individual W adatom on Ir(111) at +3% (tensile) in-plane biaxial strain by r2SCAN+rVV10 (remark: the program warned about an electronic state) -> distance to the nearest Ir atom (at the easiest hop's saddle) 2.27 Å, height above the clean surface's outermost atom (at the easiest hop's saddle) 1.56 Å, Bader charge (at the easiest hop's saddle) 0.86 e, magnitude of its Hirshfeld spin moment (at the easiest hop's saddle) 0.00 μB